Calculated properties

compound; space group; functional; remark; result
B5N2P2As; I-4m2; HSE06; -; calculated smallest valence-to-conduction band gap at the same k-point 1.104 eV
Ag3Au3Fr2S4; P-1; HSE06; doubtful: it includes the strain energy of another functional's geometry; enthalpy of mixing ΔH_mix from the P-3m1 end members FrAg3S2 and FrAu3S2 -11.67 meV/atom